DFT results

Formula	Space group	Case	Functional	Result
monoclinic HfO₂	#14	Sc–vacancy defect pair (Sc_Hf–V_O), charge 0, spin 1/2, on the O site with 3 Hf at a mean 2.08 Å, about C1 symmetry, nucleus: O with 3 Hf at 2.04 to 2.16 Å, 3.73 Å from the atom with the most spin	HSE06 hybrid DFT	isotropic ¹⁷O hyperfine constant A_iso -7.91 MHz; uniaxial hyperfine constant b of the oxygen-17 nucleus (A∥ = a + 2b) -1.41 MHz; eQV_zz/h at the ¹⁷O nucleus 1.13 MHz; quadrupolar asymmetry parameter η_Q 0.62; atomic spin population (Voronoi partitioning) 0.035 electrons; PAW-sphere s spin population of the atom 0.001 electrons
corundum (Al₂O₃)	-	La–La defect pair (La_Al–La_Al), charge +1, spin 1/2, about C1 symmetry, nucleus: O with 4 Al at 1.84 to 1.99 Å, 2.57 Å from the atom with the most spin	PBEsol on HSE06 geometries	isotropic ¹⁷O hyperfine constant A_iso -2.36 MHz; uniaxial hyperfine constant b of the oxygen-17 nucleus (A∥ = a + 2b) -5.91 MHz; eQV_zz/h at the ¹⁷O nucleus 2.06 MHz; atomic spin population (Voronoi partitioning) 0.035 electrons